Calculated properties

We ran r2SCAN on YSc$_2$Cu$_9$ intermetallic (R$\bar{3}$m, no. 166) and found that its ΔE$_f$ is -0.2 eV atom⁻¹.
When Zr3IrGa3 (Cmcm) is calculated with r2SCAN, the ΔE$_f$ is -0.7 eV atom⁻¹.
When KDyW2O8 (C2/c) is calculated with r2SCAN, the ΔE$_f$ is -2.8 eV atom⁻¹.
When double perovskite LiSr$_2$ReO$_6$ (Fm$\bar{3}$m, no. 225) is calculated with r2SCAN, the ΔE$_f$ is -2.6 eV atom⁻¹.
When SrNiPdGe$_2$ (strontium nickel palladium germanide) (I$\bar{4}$m2, no. 119) is calculated with r2SCAN, the ΔE$_f$ is -0.6 eV atom⁻¹.
When CdSnGeO5 (C2/c) is calculated with r2SCAN, the ΔE$_f$ is -1.7 eV atom⁻¹.
When MnIr$_4$Al$_3$ intermetallic (Pmmm, no. 47) is calculated with r2SCAN, the ΔE$_f$ is -0.9 eV atom⁻¹.
When PdPt$_2$B (palladium platinum boride) (Cmcm, no. 63) is calculated with r2SCAN, the ΔE$_f$ is -0.2 eV atom⁻¹.
We ran r2SCAN on Bi(TeO$_3$)F (Pca2$_1$, no. 29) and found that its ΔE$_f$ is -1.5 eV atom⁻¹.
We ran r2SCAN+rVV10 on Pr(NO$_3$)$_3$·6H$_2$O (P$\bar{1}$, no. 2) and found that its ΔE$_f$ is -1.1 eV atom⁻¹. When Pr(NO3)3·6H2O (P-1) is measured, the formation enthalpy is -3080 kJ/mol for Pr(NO3)3(H2O)6 (hexahydrate).
We ran r2SCAN on V$_5$Ge$_2$As (I4/mcm, no. 140) and found that its ΔE$_f$ is -0.4 eV atom⁻¹.
When KAgSn2Cl6 (P1) is calculated with r2SCAN+rVV10, the ΔE$_f$ is -1.3 eV atom⁻¹.
When Ca2GaBiAs (P21/m) is calculated with r2SCAN+rVV10, the ΔE$_f$ is -0.8 eV atom⁻¹.
We ran r2SCAN+rVV10 on Na$_3$Ce$_2$VSe$_6$ (sodium cerium vanadium selenide) (C2/m, no. 12) and found that its ΔE$_f$ is -1.6 eV atom⁻¹.
When TiNb5 (Cmmm) is calculated with r2SCAN, the ΔE$_f$ is 0.0 eV atom⁻¹.
When Nb$_3$VRu intermetallic (C2/m, no. 12) is calculated with r2SCAN, the ΔE$_f$ is -0.2 eV atom⁻¹.